Simulation summary

[PBE+D3(BJ)] delta-MoN [P6_3mc, No. 186]: formation energy from the elements = -0.51 eV per atom [experiment: MoN (phase not stated): formation enthalpy -70 kJ/mol, or -0.363 eV/atom]
[r²SCAN] spinel Si3N4, biaxially strained by +1.5% in the (001) plane, cell otherwise fixed: strain energy E_s = 8.516 meV per atom, mean in-plane stress (negative in compression) = 10.65 GPa
[PBE] HfSiSe [P4/nmm, No. 129] (remark: doubtful): elastic stiffness c44 = 87.66 GPa, Hill-averaged Poisson ratio = 0.259, polycrystalline longitudinal sound velocity = 4.722 km s⁻¹, polycrystalline transverse sound velocity = 2.693 km s⁻¹, θ_D^el = 338.5 K
[PET-OMat-S (machine-learned potential)] bismuth iron aluminum oxide (Bi2FeAlO6) [R3, No. 146] (remark: not the ground state): B_0 = 116 GPa
[SevenNet-0+D3(BJ) (machine-learned potential)] ScIn3O6 [P-3m1]: Hill shear modulus = 47.54 GPa, polycrystalline Young's modulus (Hill) = 129.4 GPa, elastic stiffness c11 = 236.8 GPa, elastic stiffness c12 = 166.4 GPa, elastic stiffness c13 = 101.5 GPa, elastic stiffness c33 = 208.0 GPa
[LDA] Zn2SeTe [R3m, No. 160], uniaxial strain ε = +1% along [0001]: average volume per atom = 24.7 Å^3/atom
[PBEsol] Zr2PO [R-3m, No. 166], under 7.5 GPa (remark: doubtful: the average over energy may be far from the value at the Fermi level itself, and can even change the other way): density of electronic states g(E) within roughly 0.2 eV on either side of the Fermi level = 0.534 states/eV per atom
[PET-OMat-S (machine-learned potential)] MnFe3 [P4/mmm], +2% biaxial strain in the (100) plane: strain energy E_s = 5.992 meV per atom, mean in-plane stress (negative in compression) = 4.256 GPa
[LDA] Si2GeSn [R3m, No. 160], (10-10) biaxial strain, ε = -1.5%: density of electronic states g(E) within roughly 0.2 eV on either side of the Fermi level = 0.058 states/eV per atom
[PBE] strontium titanium lead oxide (Sr2TiPbO6) [P4/mmm, No. 123]: wavenumber of the lowest-lying optical phonon at the Brillouin zone centre (negative if imaginary) = -261.9 cm-1
[BLYP] Chevrel-phase BaMo6S8, (0001) biaxial strain, ε = -1.5%: computed band gap = 0.00 eV
[PBEsol] low cristobalite (SiO2), under 2.5 GPa: lattice parameter a = 4.820 angstrom, lattice parameter c = 6.588 angstrom, mass per unit volume = 2.607 g/cc, average nearest-neighbor distance = 1.630 angstrom, min. Si–1NN distance = 1.630 angstrom, maximum first-shell Si–neighbour separation r_max = 1.632 angstrom [experiment: SiO2 (cristobalite, P41212) at ambient pressure: density 2.26 g/cm³ (X-ray density, phase in fly ash sintered at 1200 C, X-ray diffraction); SiO2 (α cristobalite, P41212) at ambient pressure: a = 4.97, c = 6.92 Å]